Task: estimate the HSE06@PBE result for Ge₃N₈Si₂Sn in Pm, no. 6 (+3% equibiaxial strain in (001), other strain components zero).
Answer: calculated smallest direct gap 3.097 eV

Task: estimate the PBE+U result for Li₂NbO₆Ta in R-3, no. 148.
Answer: calculated smallest direct gap 3.034 eV

Q: What does DFT-LDA give for AlN₂Sc in Pna2₁, no. 33 (-2.25% equibiaxial strain in (100), other strain components zero)?
A: The calculated smallest direct gap is 2.296 eV.

Q: What does DFT (PBE) give for La₂LuO₆Y in Pm, no. 6?
A: The calculated smallest direct gap is 4.103 eV.